{"compound": "gas-phase abstraction NbH3Cp2 + OH → NbH2Cp2 + H2O", "method": "collision theory for hard spheres 5 Å across", "remark": "not checked against measurements; no saddle was found, and the real rate may be far lower", "log10 k∞ at 100 °C (upper limit, k∞ in cm³ molecule⁻¹ s⁻¹)": -9.3, "log10 k∞ at 200 °C (upper limit, k∞ in cm³ molecule⁻¹ s⁻¹)": -9.2, "log10 k∞ at 300 °C (upper limit, k∞ in cm³ molecule⁻¹ s⁻¹)": -9.2, "log10 k∞ at 400 °C (upper limit, k∞ in cm³ molecule⁻¹ s⁻¹)": -9.1}
{"compound": "gas-phase formation of TiHCl3 and Al(CH3)2Cl from TiCl4 and AlH(CH3)2 via ligand exchange", "method": "collision-limit rate theory on PW6B95-D3(BJ)//ωB97X-D3(BJ)", "remark": "not checked against measurements; no saddle was found, and the real rate may be far lower", "log10 k∞ at 100 °C (upper limit, k∞ in cm³ molecule⁻¹ s⁻¹)": -9.6, "log10 k∞ at 200 °C (upper limit, k∞ in cm³ molecule⁻¹ s⁻¹)": -9.5, "log10 k∞ at 300 °C (upper limit, k∞ in cm³ molecule⁻¹ s⁻¹)": -9.5, "log10 k∞ at 400 °C (upper limit, k∞ in cm³ molecule⁻¹ s⁻¹)": -9.4}
{"compound": "gas-phase formation of Al(CH3)2I and Al(CH3)I2 from Al(CH3)3 and AlI3 via ligand exchange", "method": "collision theory for hard spheres 5 Å across", "remark": "not checked against measurements; no saddle was found, and the real rate may be far lower", "log10 k∞ at 100 °C (upper limit, k∞ in cm³ molecule⁻¹ s⁻¹)": -9.5, "log10 k∞ at 200 °C (upper limit, k∞ in cm³ molecule⁻¹ s⁻¹)": -9.5, "log10 k∞ at 300 °C (upper limit, k∞ in cm³ molecule⁻¹ s⁻¹)": -9.5, "log10 k∞ at 400 °C (upper limit, k∞ in cm³ molecule⁻¹ s⁻¹)": -9.4}
{"compound": "the gas-phase ligand exchange Ti(CH3CH(CH3)O)4 + AlH3 → TiH(CH3CH(CH3)O)3 + AlH2(CH3CH(CH3)O)", "method": "collision-limit rate theory on PW6B95-D3(BJ)//ωB97X-D3(BJ)", "remark": "not checked against measurements; no saddle was found, and the real rate may be far lower; the pair may be trapped as a complex", "log10 k∞ at 100 °C (upper limit, k∞ in cm³ molecule⁻¹ s⁻¹)": -9.5, "log10 k∞ at 200 °C (upper limit, k∞ in cm³ molecule⁻¹ s⁻¹)": -9.4, "log10 k∞ at 300 °C (upper limit, k∞ in cm³ molecule⁻¹ s⁻¹)": -9.3, "log10 k∞ at 400 °C (upper limit, k∞ in cm³ molecule⁻¹ s⁻¹)": -9.3}
{"compound": "formation of Hf(SiCl3)Cl3 from HfCl4 and SiCl2 via gas-phase insertion", "method": "collision-limit rate theory on ωB97M-V//ωB97X-D3(BJ)", "remark": "this method missed its lab check on rates; no saddle was found, and the real rate may be far lower; may be far slower at low pressure; the bond is only partly broken in the product", "log10 k∞ at 100 °C (upper limit, k∞ in cm³ molecule⁻¹ s⁻¹)": -10.4, "log10 k∞ at 200 °C (upper limit, k∞ in cm³ molecule⁻¹ s⁻¹)": -11.2, "log10 k∞ at 300 °C (upper limit, k∞ in cm³ molecule⁻¹ s⁻¹)": -11.7, "log10 k∞ at 400 °C (upper limit, k∞ in cm³ molecule⁻¹ s⁻¹)": -12.0}
{"compound": "gas-phase formation of Sc(C2H5)Br2 and Zn(C2H5)Br from ScBr3 and Zn(C2H5)2 via ligand exchange", "method": "collision-limit rate theory on PBE0-D3(BJ)//ωB97X-D3(BJ)", "remark": "not checked against measurements; no saddle was found, and the real rate may be far lower", "log10 k∞ at 100 °C (upper limit, k∞ in cm³ molecule⁻¹ s⁻¹)": -11.4, "log10 k∞ at 200 °C (upper limit, k∞ in cm³ molecule⁻¹ s⁻¹)": -10.8, "log10 k∞ at 300 °C (upper limit, k∞ in cm³ molecule⁻¹ s⁻¹)": -10.5, "log10 k∞ at 400 °C (upper limit, k∞ in cm³ molecule⁻¹ s⁻¹)": -10.3}
{"compound": "gas-phase formation of HfHF3 and AlH2F from HfF4 and AlH3 via ligand exchange", "method": "collision-limit rate theory on PW6B95-D3(BJ)//ωB97X-D3(BJ)", "remark": "not checked against measurements; no saddle was found, and the real rate may be far lower; the pair may be trapped as a complex", "log10 k∞ at 100 °C (upper limit, k∞ in cm³ molecule⁻¹ s⁻¹)": -11.9, "log10 k∞ at 200 °C (upper limit, k∞ in cm³ molecule⁻¹ s⁻¹)": -11.0, "log10 k∞ at 300 °C (upper limit, k∞ in cm³ molecule⁻¹ s⁻¹)": -10.5, "log10 k∞ at 400 °C (upper limit, k∞ in cm³ molecule⁻¹ s⁻¹)": -10.2}
{"compound": "gas-phase formation of NbClF4 and AlCl2F from NbF5 and AlCl3 via ligand exchange", "method": "collision-limit rate theory on PBE0-D3(BJ)//ωB97X-D3(BJ)", "remark": "not checked against measurements; no saddle was found, and the real rate may be far lower; the pair may be trapped as a complex", "log10 k∞ at 100 °C (upper limit, k∞ in cm³ molecule⁻¹ s⁻¹)": -9.9, "log10 k∞ at 200 °C (upper limit, k∞ in cm³ molecule⁻¹ s⁻¹)": -9.7, "log10 k∞ at 300 °C (upper limit, k∞ in cm³ molecule⁻¹ s⁻¹)": -9.7, "log10 k∞ at 400 °C (upper limit, k∞ in cm³ molecule⁻¹ s⁻¹)": -9.6}
{"compound": "the gas-phase protolysis CuI + CH3OH → Cu(CH3O) + HI", "method": "collision-limit rate theory on PW6B95-D3(BJ)//ωB97X-D3(BJ)", "remark": "the same calculation in ωB97M-V missed its lab check on rates; no saddle was found, and the real rate may be far lower", "log10 k∞ at 100 °C (upper limit, k∞ in cm³ molecule⁻¹ s⁻¹)": -34.1, "log10 k∞ at 200 °C (upper limit, k∞ in cm³ molecule⁻¹ s⁻¹)": -28.9, "log10 k∞ at 300 °C (upper limit, k∞ in cm³ molecule⁻¹ s⁻¹)": -25.4, "log10 k∞ at 400 °C (upper limit, k∞ in cm³ molecule⁻¹ s⁻¹)": -23.0}
{"compound": "homogeneous gas-phase protolytic reaction between ScBr3 and CH3OH producing Sc(CH3O)Br2 and HBr", "method": "collision-limit rate theory on PW6B95-D3(BJ)//ωB97X-D3(BJ)", "remark": "the same calculation in ωB97M-V missed its lab check on rates; no saddle was found, and the real rate may be far lower; the pair may be trapped as a complex", "log10 k∞ at 100 °C (upper limit, k∞ in cm³ molecule⁻¹ s⁻¹)": -10.8, "log10 k∞ at 200 °C (upper limit, k∞ in cm³ molecule⁻¹ s⁻¹)": -10.5, "log10 k∞ at 300 °C (upper limit, k∞ in cm³ molecule⁻¹ s⁻¹)": -10.3, "log10 k∞ at 400 °C (upper limit, k∞ in cm³ molecule⁻¹ s⁻¹)": -10.1}
{"compound": "gas-phase formation of ZnHCl and BH2Cl from ZnCl2 and BH3 via ligand exchange", "method": "collision-limit rate theory on CCSD(T)//ωB97X-D3(BJ)", "remark": "not checked against measurements; no saddle was found, and the real rate may be far lower", "log10 k∞ at 100 °C (upper limit, k∞ in cm³ molecule⁻¹ s⁻¹)": -11.1, "log10 k∞ at 200 °C (upper limit, k∞ in cm³ molecule⁻¹ s⁻¹)": -10.5, "log10 k∞ at 300 °C (upper limit, k∞ in cm³ molecule⁻¹ s⁻¹)": -10.1, "log10 k∞ at 400 °C (upper limit, k∞ in cm³ molecule⁻¹ s⁻¹)": -9.8}
{"compound": "the gas-phase ligand exchange Al(CH3CH(CH3)O)(CH3)2 + Zn(C2H5)2 → Al(C2H5)(CH3)2 + Zn(CH3CH(CH3)O)(C2H5)", "method": "collision-limit rate theory on PBE0-D3(BJ)//ωB97X-D3(BJ)", "remark": "not checked against measurements; no saddle was found, and the real rate may be far lower", "log10 k∞ at 100 °C (upper limit, k∞ in cm³ molecule⁻¹ s⁻¹)": -19.8, "log10 k∞ at 200 °C (upper limit, k∞ in cm³ molecule⁻¹ s⁻¹)": -17.5, "log10 k∞ at 300 °C (upper limit, k∞ in cm³ molecule⁻¹ s⁻¹)": -16.1, "log10 k∞ at 400 °C (upper limit, k∞ in cm³ molecule⁻¹ s⁻¹)": -15.0}
{"compound": "the gas-phase ligand exchange TaBr5 + BH3 → TaHBr4 + BH2Br", "method": "collision-limit rate theory on CCSD(T)//ωB97X-D3(BJ)", "remark": "not checked against measurements; no saddle was found, and the real rate may be far lower", "log10 k∞ at 100 °C (upper limit, k∞ in cm³ molecule⁻¹ s⁻¹)": -11.6, "log10 k∞ at 200 °C (upper limit, k∞ in cm³ molecule⁻¹ s⁻¹)": -10.8, "log10 k∞ at 300 °C (upper limit, k∞ in cm³ molecule⁻¹ s⁻¹)": -10.3, "log10 k∞ at 400 °C (upper limit, k∞ in cm³ molecule⁻¹ s⁻¹)": -9.9}
{"compound": "gas-phase protolysis Rh(acac)(cod) + CH3OH → Rh(CH3O)(cod) + Hacac", "system": "Hacac: acetylacetone (enol), acac: acetylacetonate, cod: 1,5-cyclooctadiene", "method": "collision-limit rate theory on PW6B95-D3(BJ)//ωB97X-D3(BJ)", "remark": "the same calculation in ωB97M-V missed its lab check on rates; no saddle was found, and the real rate may be far lower", "log10 k∞ at 100 °C (upper limit, k∞ in cm³ molecule⁻¹ s⁻¹)": -26.1, "log10 k∞ at 200 °C (upper limit, k∞ in cm³ molecule⁻¹ s⁻¹)": -22.3, "log10 k∞ at 300 °C (upper limit, k∞ in cm³ molecule⁻¹ s⁻¹)": -19.7, "log10 k∞ at 400 °C (upper limit, k∞ in cm³ molecule⁻¹ s⁻¹)": -17.9}
{"compound": "the gas-phase ligand exchange ScCl3 + AlI3 → ScCl2I + AlClI2", "method": "collision-limit rate theory on r2SCAN-D4//ωB97X-D3(BJ)", "remark": "not checked against measurements; no saddle was found, and the real rate may be far lower; one step's saddle wasn't found in DFT; the pair may be trapped as a complex", "log10 k∞ at 100 °C (upper limit, k∞ in cm³ molecule⁻¹ s⁻¹)": -9.7, "log10 k∞ at 200 °C (upper limit, k∞ in cm³ molecule⁻¹ s⁻¹)": -9.7, "log10 k∞ at 300 °C (upper limit, k∞ in cm³ molecule⁻¹ s⁻¹)": -9.6, "log10 k∞ at 400 °C (upper limit, k∞ in cm³ molecule⁻¹ s⁻¹)": -9.6}
{"compound": "gas-phase formation of GaH(CH3)2 and Al(CH3)3 from Ga(CH3)3 and AlH(CH3)2 via ligand exchange", "method": "collision-limit rate theory on ωB97M-V//ωB97X-D3(BJ)", "remark": "not checked against measurements; no saddle was found, and the real rate may be far lower", "log10 k∞ at 100 °C (upper limit, k∞ in cm³ molecule⁻¹ s⁻¹)": -9.5, "log10 k∞ at 200 °C (upper limit, k∞ in cm³ molecule⁻¹ s⁻¹)": -9.4, "log10 k∞ at 300 °C (upper limit, k∞ in cm³ molecule⁻¹ s⁻¹)": -9.4, "log10 k∞ at 400 °C (upper limit, k∞ in cm³ molecule⁻¹ s⁻¹)": -9.4}